Computed values

Task: estimate the r2SCAN meta-GGA result for Cl<sub>5</sub>Cs<sub>2</sub>FKPd [Cm, monoclinic] (keeping the Rb<sub>2</sub>KPdCl<sub>5</sub>F lattice).
Answer: mean distance to the nearest neighbour 2.491 Å and mean distance from the Cs site to its first shell of neighbours 3.176 Å

Q: What does DFT (PBEsol) give for PbSe<sub>5</sub>Sn<sub>4</sub> [C2/m, monoclinic]?
A: The bulk modulus is 55 GPa.

Task: estimate the HSE12+SOC result for AgF<sub>6</sub>KZr [P312, trigonal].
Answer: calculated band gap 5.96 eV

Q: What does SG4 give for Al<sub>2</sub>AsIn<sub>2</sub>N<sub>3</sub> [Cmm2, orthorhombic] (at 4.5 gigapascals) (remark: without LO-TO splitting)?
A: The highest zone-center phonon is 642 cm-1.